First-principles data

Ca2Hf3O8 in C2/m, +2.25% shear strain between [100] and [010]; r2SCAN; mean NN distance: 2.102 Å; shortest Hf–neighbor distance in the first coordination shell: 2.026 Å; distance from hafnium to the furthest atom in its first coordination sphere: 2.198 Å
SrB2SiO6 in R-3, on the lattice of CaB2SiO6; HSE06; mean NN distance: 1.506 Å; average nearest-neighbor distance at the 6-coordinate Sr site: 2.448 Å
rhombohedral PtNi₃ in R-3m, shear strain of +1.5% between the [1-100] and [0001] directions; r2SCAN; mean NN distance: 2.482 Å; shortest Ni–neighbor distance in the first coordination shell: 2.438 Å; distance from nickel to the furthest atom in its first coordination sphere: 2.654 Å
Cs2RbKF4 in P2/m, on the lattice of Cs2RbTlF4; HSE06; mean NN distance: 2.881 Å; average nearest-neighbor distance at the 6-coordinate K site: 2.833 Å
rhombohedral In₃Ga₂P₃Bi₂ in R3m, same cell size and shape as In₃Ga₂P₃Sb₂; PBEsol; mean NN distance: 2.523 Å; average nearest-neighbor distance at the 4-coordinate Bi site: 2.791 Å
rhombohedral AgYSSe in R3m, same cell size and shape as NaYSSe; HSE06; mean NN distance: 2.835 Å; average nearest-neighbor distance at the 6-coordinate Ag site: 2.963 Å
hexagonal Zr₂CuZn₆ in P6/mmm, same cell size and shape as Zr₂AgZn₆; r2SCAN; mean NN distance: 2.614 Å; average nearest-neighbor distance at the 14-coordinate Cu site: 2.898 Å
trigonal CaCdO₂ in P3₁21, same cell size and shape as SrCdO₂; r2SCAN; mean NN distance: 2.262 Å; average nearest-neighbor distance at the 4-coordinate Ca site: 2.345 Å
monoclinic ordered Mg₀.₇₅Hg₀.₂₅Te in Pm, same cell size and shape as Cd₃HgTe₄; r2SCAN; mean NN distance: 2.833 Å; average nearest-neighbor distance at the 4-coordinate Mg site: 2.831 Å
K2PbSTe in P21/m, +2.4% shear strain between [100] and [010]; r2SCAN; mean NN distance: 2.894 Å; shortest Pb–neighbor distance in the first coordination shell: 2.564 Å; distance from lead to the furthest atom in its first coordination sphere: 2.564 Å
YCo2Ge2 in I4/mmm, +3% biaxial strain in the (001) plane, other dimensions held; r2SCAN; mean NN distance: 2.509 Å; shortest Ge–neighbor distance in the first coordination shell: 2.349 Å; distance from germanium to the furthest atom in its first coordination sphere: 2.645 Å
Sc2MoAl2Ga in C2/m, +3.6% shear strain between [010] and [100]; r2SCAN; mean NN distance: 2.774 Å; shortest Sc–neighbor distance in the first coordination shell: 3.044 Å; distance from scandium to the furthest atom in its first coordination sphere: 3.394 Å